First-principles data

At the B2GP-PLYP-D3(BJ)//ωB97X-D3(BJ) level, the gas-phase ion-pair formation e⁻ + GaMe(NEt2) → Ga(NEt2)⁺ + CH3⁻ + e⁻ (remark: not checked against measurements) shows a thermochemical threshold E_th(0 K) of 8.36 eV.

According to RPA+rSE@PBEsol//r2SCAN+rVV10, AlMe2Cl adsorbed on α-quartz SiO2(10-10) with 7.6 vicinal silanols per nm² (molecular adsorption, coverage 0.76 nm⁻²) (remark: not checked against measurements; counts from the monomer, though the vapour can be largely dimers) has a binding energy to the surface (negative if bound) of -1.30 eV.

According to r2SCAN on HSE06 geometries, Cl on C's site next to a vacancy of C in 4H-SiC (P63mc) (4H polytype, charge +2, spin 1/2, on the quasi-cubic site of C and the quasi-cubic site of C, about C1 symmetry, nucleus: C with 4 Si at 1.88 to 2.01 Å, 4.62 Å from the atom with the most spin) has a Voronoi spin population of the atom of 0.057 electrons.

At the ωB97M-V//ωB97X-D3(BJ) level, the gas-phase dissociation Nb(OMe)3⁻ → Nb(OMe)2 + OCH3⁻ (remark: not checked against measurements) shows a reaction energy for dissociation at 0 K of 2.70 eV.

At the harmonic free energies on optB88-vdW//rev-vdW-DF2 level, the I(ads) layer on Ni/Si-terminated NiSi(010) (unit cell with b < a < c) (surface cell area 1.16 nm²) (remark: not checked against measurements; rough, and ignores reactions) shows an equilibrium adlayer density at 200 °C in 10 Pa I2 of 6.1 per nm², an equilibrium adlayer density at 300 °C in 10 Pa I2 of 6.1 per nm² and an equilibrium adlayer density at 400 °C in 10 Pa I2 of 6.1 per nm².

According to HSE06 on r2SCAN+rVV10 geometries, a free-standing (-111) slab of monoclinic (P21/c) HfO2 with 3 cation layers (zero adsorbate coverage) (remark: this method missed its lab check; the k-mesh can miss a band edge) has an IE from the bulk valence band edge (two-face mean) of 7.97 eV.

At the r2SCAN+rVV10 with PBEsol's Born charges and ε∞ level, rutile TiO2 with 1 Ge for Ti in 8 formula units ((110) film clamped to the lattice of SnO2, space group P1, the ideal rutile cell's axes a ≤ b, single domain at 0 K and fixed strain) (remark: this method missed its lab check; for one orientation of the dopants; the cell is polar, so this may be a frozen ferroelectric's response; undoped rutile TiO2 comes out much too soft) shows a minimum eigenvalue of the total (electronic + ionic) dielectric tensor of 62.0, a second-largest principal static dielectric constant of 70.5 and a largest eigenvalue of the static dielectric tensor of 152.

At the r²SCAN level, wurtzite AlN with Be on 4.17% of the cation sites and Zr on 4.17% of the cation sites (stress-free, one quasi-random Al44Be2Zr2N48 cell) shows an open-circuit longitudinal sound velocity along the c axis of 10.60 km s⁻¹.

According to transition-state theory on RPBE//r2SCAN+rVV10, the reaction H* + H* → H2(g) (recombinative desorption) at neighbouring atoms of two dimers in one row (Ge-H and Ge-H) on otherwise clean Si(001)-2×1, with its top three layers of Ge (2.36 nm² cell) (remark: r2SCAN+rVV10 missed its lab check on barriers; a state with two lone dangling bonds may have a lower, spin-polarized form) has a log10 of the rate constant in s⁻¹ at 400 °C of 6.0, a log10 of the rate constant in s⁻¹ at 600 °C of 7.8, a log10 of the rate constant in s⁻¹ at 800 °C of 9.0 and a log10 of the rate constant in s⁻¹ at 1000 °C of 9.8.

At the ωB97M-V//ωB97X-D3(BJ) level, the TaF4(PH3) + F⁻ channel of DEA to gaseous TaF5(PH3) (remark: not checked against measurements) shows a thermochemical threshold E_th(0 K) of 2.80 eV.

At the r²SCAN level, an O atom (bonded to 2 In and 1 Ga; to 2 In, 1 Ga and 1 Zn without the defect; 2.63 Å from the defect) at an O vacancy (charge 0; the missing O was bonded to 2 Ga and 1 Zn; nearest metals In at 2.1 Å, Zn at 2.1 Å, Ga at 2.2 Å, Ga at 2.9 Å and In at 3.2 Å) in non-crystalline InGaZnO4 (remark: not checked against measurements; a learned potential made the glass; with the core hole its sign may differ) shows an O 1s binding energy shift in the initial-state approximation, relative to the O mean in the pristine film of -0.26 eV and an initial-state O 1s core-level binding energy shift relative to the same atom in the defect-free structure of -0.56 eV.

According to binary-encounter-Bethe (BEB) theory on Hartree-Fock orbitals with an ωB97M-V threshold, gaseous MgCpH (name: (cyclopentadienyl)hydridomagnesium) (remark: not checked against measurements) has a total electron-impact ionization cross section at 10 eV of 0.380 Å², a total electron-impact ionization cross section at 12 eV of 1.50 Å², a total electron-impact ionization cross section at 15 eV of 3.09 Å², a total electron-impact ionization cross section at 20 eV of 6.05 Å², a total electron-impact ionization cross section at 30 eV of 10.2 Å² and a total electron-impact ionization cross section at 50 eV of 13.2 Å².

At the optB88-vdW//rev-vdW-DF2 level, dissociation of adsorbed H2 into 2 adsorbed H atoms on Mo(110) at a Br precoverage of 6.2 nm⁻² (surface cell area 1.12 nm²) (remark: not checked against measurements) shows a ΔE_r (each adsorbed species calculated separately) of -0.89 eV.

At the ωB97X-D3(BJ) level, the reaction of Co(CH2CHCH2)(CO)3 with HCl to form CoCl(CO)3 and CH3CHCH2 in the gas phase shows a Δ‡S at 298 K and 1 bar (singlet PES, referenced to separated reactants) of -139.1 J/(mol K) and a change in zero-point energy on going from the free reactants to the singlet transition state of -3.0 kJ/mol.

According to HSE, As on N's site in beta-Si3N4 (P63/m) (charge +1, spin 1/2, on the N site with 3 Si at a mean 1.73 Å, about C3h symmetry, nucleus: N with 3 Si at 1.77 Å, 2.79 Å from the atom with the most spin, mean of 2 alike) (remark: this charge is never the stable one) has an integrated p spin density inside the atomic PAW sphere of 0.076 electrons.

At the r2SCAN+rVV10 level, wurtzite Al0.67Sc0.33N with In on 4.17% of the cation sites (stress-free, one quasi-random Al30Sc16In2N48 cell, single domain) (remark: not checked against measurements) shows a second-order elastic constant C11 of 305 GPa, a second-order elastic constant C12 of 150 GPa, a second-order elastic constant C13 of 133 GPa, a second-order elastic constant C33 of 206 GPa and a second-order elastic constant C44 of 99 GPa.

According to PBEsol on r2SCAN+rVV10 geometries, the RuO2/o-Hf0.5Zr0.5O2/RuO2 stack in short circuit ((001)-oriented Pca2_1 film, O-terminated (100) electrodes) (8 cation planes thick, ordered alloy, rutile RuO2 strained to fit the film, abrupt single-domain model, polarization counted from cubic fluorite, polarized from bottom to top, with one O moved from the film's outermost layer into the electrode at the bottom interface, one per 79 Å², neutral cell) (remark: not checked against measurements; includes a change in the film far from the defect; an unfinished lab check has two electrodes in the wrong order; the film became distorted at an interface) has an energy to transfer that O atom into the electrode of 3.80 eV.

At the HSE06 on r2SCAN geometries level, an O atom (bonded to 4 In at 2.10 to 2.22 Å) in amorphous In2O3 (defect-free, quenched sample 3) (remark: such values missed their lab check; a learned potential made the glass) shows a ¹⁷O quadrupolar coupling constant C_Q of 1.99 MHz.

According to r2SCAN+rVV10, the P21/c phase of Hf0.5Zr0.5O2 (in-plane lattice fixed to the polar phase's (001) plane at +3% biaxial strain, most stable orientation of this phase, one Hf16Zr16O64 special quasirandom structure) (remark: not checked against measurements) has a theoretical band gap of 4.30 eV.

At the B2GP-PLYP-D3(BJ)//ωB97X-D3(BJ) level, the reaction PtCl2(CO)2(g) → PtCl2(CO)(g) + CO(g) (remark: not checked against measurements) shows a bond dissociation energy at 0 K of 1.91 eV.

At the ωB97M-V//ωB97X-D3(BJ) level, gaseous HfCl2(OH)2 (name: dichlorodihydroxohafnium) shows a cation relaxation energy (E_relaxed − E_neutral geometry) of -0.74 eV.

According to scalar-relativistic r2SCAN, an isolated Ca⁰–I⁰ atom pair (lowest-energy electronic state found) has an E(next) − E(lowest) for the electron configurations found at R = 0.3 Å of 0.99 eV, an E(next) − E(lowest) for the electron configurations found at R = 0.8 Å of 0.27 eV, an E(next) − E(lowest) for the electron configurations found at R = 1 Å of 0.73 eV, an E(next) − E(lowest) for the electron configurations found at R = 1.1 Å of 0.37 eV, an E(next) − E(lowest) for the electron configurations found at R = 1.2 Å of 0.77 eV and an E(next) − E(lowest) for the electron configurations found at R = 1.3 Å of 0.04 eV.

At the HSE06 on r2SCAN geometries level, an In atom (neighbours O at 2.14, 2.20, 2.23 and 2.39 Å; nearest metal Zn at 3.21 Å; 1.85 Å from the defect) with the most spin in its sphere at an O vacancy (charge +1; the missing O was bonded to 1 In, 1 Ga and 1 Zn; nearest metals In at 1.9 Å, Zn at 2.3 Å, Ga at 2.6 Å, In at 3.0 Å and In at 3.2 Å) in amorphous In-Ga-Zn oxide (In:Ga:Zn = 2:3:1) (remark: a learned potential made the glass; this form is never the stable one in HSE06) shows an atomic s spin population ρ_s in the PAW sphere of 0.245 electrons, a p component of the local spin magnetization in the PAW sphere of 0.095 electrons and an on-site d spin population (PAW sphere) of 0.001 electrons.

According to rev-vdW-DF2, the reaction AlH2(N(CH3)2)* → AlH2* + N(CH3)2* on Al-terminated Al3Ti(110) (remark: this method missed its lab check) has an activation energy from the adsorbed reactant of 0.87 eV and an apparent activation energy relative to the gas-phase reactant of -1.39 eV.

At the binary-encounter-Bethe (BEB) theory on Hartree-Fock orbitals with an ωB97M-V threshold level, gaseous SiF2I2 (name: difluorodiiodosilane) (remark: not checked against measurements) shows a total electron-impact ionization cross section at 12 eV of 0.741 Å², a total electron-impact ionization cross section at 15 eV of 2.81 Å², a total electron-impact ionization cross section at 20 eV of 5.83 Å², a total electron-impact ionization cross section at 30 eV of 9.88 Å², a total electron-impact ionization cross section at 50 eV of 12.8 Å² and a total electron-impact ionization cross section at 70 eV of 13.2 Å².

According to LDA on r2SCAN+rVV10 geometries, Si dopant on the Hf site at the 180° (100) domain wall in orthorhombic Pca2_1 HfO2 (tetragonal mode preserved across the wall, polar layers in registry, charge state 0, defect at (0, 0, 0) in the nonpolar parent cell, one defect per 51 Å² of wall, wall motion with O remaining inside its cation tetrahedron) (remark: not checked against measurements; the fixed cell favours places midway through a step; depends on the cell's width) has an overall energy barrier for the domain wall to pass the defect, easier direction of 0.954 eV and a maximum cumulative energy rise as the domain wall passes the defect, harder direction of 0.959 eV.

According to GGA-PBEsol, a single Mo atom adsorbed on the Ru(0001) surface at 1/4 ML S coverage (remark: not checked against measurements; the added element's arrangement is assumed) has a lowest hopping diffusion barrier of 0.882 eV.

At the B2GP-PLYP-D3(BJ)//ωB97X-D3(BJ) level, dissociative electron ionisation of an isolated NH2Br molecule into NH2⁺, atomic bromine and 2 outgoing electrons (remark: not checked against measurements) shows a thermochemical threshold E_th(0 K) of 13.11 eV.

At the ωB97M-V//PBE0-D3(BJ) level, the gas-phase reaction Hf(NEtMe)(OMe)3 → Hf(NHMe)(OMe)3 + C2H4 (remark: not checked against measurements) shows a Δ‡H at 298 K (one step) of 279.9 kJ/mol, a single-step barrier height in Gibbs free energy at 298 K and 1 bar of 282 kJ/mol, a single-step barrier height in Gibbs free energy at 500 K and 1 bar of 284 kJ/mol and a single-step barrier height in Gibbs free energy at 700 K and 1 bar of 285 kJ/mol.

According to ωB97X-D3(BJ), gaseous BiF5⁻ (doublet, anion of: bismuth pentafluoride) has an energy of zero-point vibrations of 0.197 eV, an ω_min (harmonic) of 56 cm⁻¹ and a max. harmonic vib. freq. of 505 cm⁻¹.

At the a collision-limit estimate on PBE0-D3(BJ) with Lindemann falloff level, the gas-phase reaction cyclo[C(CH2CH3)(SiCl3)CHCHCHCH] → EtCp + SiCl3 (remark: not checked against measurements) shows a log k upper limit (base 10, k in s⁻¹) at 300 °C and 100 Pa N2 of -5.4.

According to r2SCAN+rVV10, tetragonal (P42/nmc) Hf0.5Zr0.5O2 with Y on 6.25% of the cation sites and compensating vacancies on 1.56% of the O sites (clamped to the polar phase's (001) plane at 0% biaxial strain, in its own lowest orientation, one quasi-random Hf15Zr15Y2O63 cell) (remark: the tetragonal cell is distorted, and is tetragonal only on average) has a volume per cation site of 33.87 Å^3 and a mean of the two in-plane normal stresses (positive in tension) of 1.3 GPa.